Simulation summary

DFT-PBE gives Co3Au(1 1 1) (space group Pm-3m) (4.2-Å-thick slab) a net magnetization of 1.39 μB per atom.
DFT-PBE predicts that CoAg (space group R-3m) has a net magnetization of 0.88 μB per atom.
DFT-PBEsol gives a (100) film of FeCo2Ni2 (about 11 Å thick (on the ordered crystal's own axes), with Mn for the outermost Co) a net magnetization of 1.74 μB per atom.
DFT-PBE gives NiFe(11-20) (space group P-6m2) (7.5-Å-thick slab) a net magnetization of 1.70 μB per atom.
DFT-PBEsol gives the (001) surface of NiAu (space group C2/m) (8.6 Å film) a net magnetization of 0.23 μB per atom.
vdW-DF2 gives a (0 0 1)-oriented surface of VO2(R) (7.1-Å-thick slab) a net magnetization of 0.20 μB per atom.
DFT (LDA) predicts that a (111)-oriented film of Fe3Ga (about 8 Å thick, with platinum in place of the outermost iron) has a net magnetization of 1.02 μB per atom.
DFT-r2SCAN predicts that Fe2As(0 0 1) (space group P4/nmm) (5.8-Å-thick slab) has a net magnetization of 1.75 μB per atom.
DFT-r2SCAN predicts that a (001)-oriented film of Cr (about 10 Å thick, with iron in place of the outermost chromium) (remark: doubtful) has a net magnetization of 0.61 μB per atom.
DFT-PBE gives a freestanding sheet of HfVS4 (space group P2/m) (2-layer slab) a net magnetization of 0.17 μB per atom.
DFT-PBEsol gives a (100) film of Li2VO2F (about 9 Å thick (on the ordered crystal's own axes), with Mn for the outermost V) a net magnetization of 0.35 μB per atom.
DFT-PBEsol gives HfTiNbVO8 (space group Cm) a net magnetization of 0.16 μB per atom.
revPBE predicts that a (001) film of CdO (about 7 Å thick, with Mn for the outermost Cd) has a net magnetization of 1.67 μB per atom.
DFT-PBE gives Fe2Co (space group Fmmm) a net magnetization of 2.29 μB per atom.
RPBE predicts that Fe2CoPt2Mn2Ni (space group C2/m) has a net magnetization of 1.95 μB per atom.
DFT (LDA) predicts that full-Heusler Co2FeGe(1 1 0) (8.0-Å-thick slab) has a net magnetization of 1.21 μB per atom.
DFT-r2SCAN predicts that Zr3VN4 (space group Cmmm) has a net magnetization of 0.22 μB per atom.
DFT-r2SCAN predicts that MnBiSbTe4 (space group R3m) has a net magnetization of 0.71 μB per atom.
DFT (LDA) gives MnCoSi(1 0 0) (space group Pnma) (11.2-Å-thick slab) a net magnetization of 1.13 μB per atom.
DFT-PBEsol predicts that HoN (space group Fm-3m) (remark: not the ground state) has a net magnetization of 2.00 μB per atom. Experimentally, it has a saturation moment per atom of 4.6 μB (0 K).
DFT (LDA) gives the (110) surface of L10 NiPt (space group P4/mmm) (5.7 Å film) a net magnetization of 0.40 μB per atom.
DFT-PBEsol predicts that a (110)-oriented film of IrCoAl2 (about 8 Å thick, with silver in place of the outermost aluminum) has a net magnetization of 0.25 μB per atom.
RPBE predicts that FeNiB2 (space group Amm2) has a net magnetization of 0.29 μB per atom.
DFT-PBEsol predicts that CoPtNiAl3(0 1 0) (space group Amm2) (4.1-Å-thick slab) has a net magnetization of 0.00 μB per atom.